Q: What does r²SCAN give for LaSc<sub>3</sub>Si<sub>3</sub> (P2<sub>1</sub>/c, no. 14)?
A: The formation energy is -0.8 eV per atom.

Q: What does r²SCAN give for NaAgFe<sub>2</sub>S<sub>4</sub> (I-4, no. 82)?
A: The density is 3.55 g/cm³, the energy above competing phases is 9 meV/atom and the cohesive energy is 3.81 eV/atom.

Task: estimate the r²SCAN+rVV10 result for Ru<sub>2</sub>IrO<sub>7</sub> (P2<sub>1</sub>/c, no. 14).
Answer: largest atomic moment 0.94 μB, magnetisation 0.00 T, size of the spin polarisation at Fermi level 0.00 % and lead of parallel spins over the best other order -87 meV per magnetic atom

Task: estimate the r²SCAN+rVV10 result for the (112) surface plane of gallium selenide (I-4, no. 82).
Answer: surface energy 0.5 J/m²

Task: estimate the r²SCAN result for LiTiCoGe (F-43m, no. 216).
Answer: volume 12 Å³ per atom

Q: What does r²SCAN+rVV10 give for Y2Zr2O2N2I3F (Pmmn)?
A: The formation energy is -2.6 eV per atom.

Task: estimate the r²SCAN+rVV10 result for Hf<sub>2</sub>S<sub>5</sub> (P2<sub>1</sub>/m, no. 11).
Answer: volume 21 Å³ per atom

Q: What does GGA-PBEsol give for the (010) surface plane of Zr<sub>3</sub>O (Cmc2<sub>1</sub>, no. 36)?
A: The work function is 3.5 eV.

Task: estimate the r²SCAN+rVV10 result for TiAuP (P3).
Answer: volume 16 Å³ per atom

Task: estimate the r²SCAN result for Sc<sub>3</sub>Si<sub>5</sub> (Fdd2, no. 43) (ISPIN = 1).
Answer: volume 17 Å³ per atom

Q: What does r²SCAN give for Si4C4HCl (P3m1)?
A: The calculated least direct gap is 3.15 eV.

Task: estimate the r²SCAN result for PdNbO<sub>4</sub> (P2<sub>1</sub>/c, no. 14).
Answer: density 6.20 g/cm³, energy above competing phases 92 meV/atom and cohesive energy 5.45 eV/atom

Task: estimate the r²SCAN+U result for monoclinic vanadium sesquioxide.
Answer: bulk modulus 216 GPa
In the lab, V2O3 (R-3c) shows a bulk modulus of 173.5 GPa.

Q: What does r²SCAN+rVV10 give for CoTi<sub>2</sub>Te<sub>5</sub> (P-3m1, no. 164)?
A: The formation energy is -0.6 eV per atom.

Task: estimate the r²SCAN result for ZrMnB<sub>4</sub> (P6/mmm, no. 191).
Answer: net magnetic moment 0.0 μB per atom

Task: estimate the r²SCAN+DMFT at 600 K with a fixed double counting result for Ni3IrSb8 (P2/m).
Answer: magnetic ions' share of the states at the poorer edge of the gap by DMFT, taken as 0 if there is no gap or a wide band sets it 0.00 %